Calculated properties

cubic NiSi2 in Fm-3m, O bound to the Ni vacancy, O in 2-fold Si coordination by PBEsol on rescaled r2SCAN geometries (remark: not checked against measurements) → Eb of interstitial O to the vacancy (no ZPE, Eb > 0 for attraction) 1.03 eV, Eb(O–vacancy) for interstitial O (positive = bound, incl. r²SCAN ZPE) 1.04 eV
cubic NbC in Fm-3m, O bound to the Nb vacancy, O coordination: 5 Nb, host C off-site by PBEsol on rescaled r2SCAN geometries (remark: not checked against measurements) → Eb of interstitial O to the vacancy (no ZPE, Eb > 0 for attraction) 4.15 eV, Eb(O–vacancy) for interstitial O (positive = bound, incl. r²SCAN ZPE) 4.15 eV
cubic Al2Pt in Fm-3m, O bound to the Al vacancy, O coordinated by 3 Al, one Pt displaced from its lattice site onto the Al sublattice by r2SCAN meta-GGA (remark: not checked against measurements; the lowest interstitial has a host atom off its site, which may take a high barrier to reach; in the undisturbed crystal it would dissolve less, bind to vacancies more strongly and perhaps move faster) → Eb of interstitial O to the vacancy (no ZPE, Eb > 0 for attraction) 0.29 eV, ZPE-corrected binding energy of interstitial oxygen to the vacancy (positive for attraction) 0.29 eV